Within r²SCAN+rVV10, Hf₀.₅Zr₀.₅O₂ in the tetragonal P42/nmc structure with Ga replacing 6.25% of the cations, charge-balanced by vacancies on 1.56% of the O sites (polar-phase (001) in-plane lattice, ε_∥ = 0%, this phase in its lowest-energy epitaxial orientation, single quasirandom Hf₁₅Zr₁₅Ga₂O₆₃ supercell) (remark: this method missed its lab check; the tetragonal cell is distorted, and is tetragonal only on average) is found to have a mean static k value at fixed strain of 48.3, a clamped static out-of-plane κ for a fourfold axis lying in the film plane of 71.3, a lowest principal low-frequency permittivity at constant strain, electronic plus ionic of 18.7, an intermediate principal component of the static permittivity tensor (clamped) of 52.1 and a maximum principal static dielectric constant, strain-clamped of 74.1.
Within ωB97M-V//ωB97X-D3(BJ), the gas-phase dipolar dissociation e⁻ + Mg(OAc) → Mg⁺ + OAc⁻ + e⁻ (remark: not checked against measurements) is found to have a thermodynamic threshold energy at 0 K of 7.92 eV.
Within HSE06 on r²SCAN+rVV10 geometries, Gd,Ce-codoped polar orthorhombic (Pca2_1) Hf₀.₅Zr₀.₅O₂ with Gd on 6.25% and Ce on 3.12% of the cation sites and compensating vacancies on 1.56% of the O sites (fully relaxed, one Zr₁₅Hf₁₄Gd₂CeO₆₃ SQS, uniform switching through the tetragonal P4_2/nmc structure) (remark: 4f levels left out) is found to have a calculated bandgap energy (at the transition state) of 4.00 eV.
Within ωB97M-V//r²SCAN+rVV10, HF adsorbed on hydroxylated monoclinic ZrO₂(1̄11), with 2.3 terminal OH, 2.3 bridging OH and 2.3 H₂O per nm² (coverage 0.75 per nm², reacted: split into F (on Zr) and H (on O), 1 F-H bond opened) (remark: not checked against measurements; other products may be lower) is found to have an energy change on reactive adsorption of the gas-phase molecule (negative if exothermic) of -1.74 eV.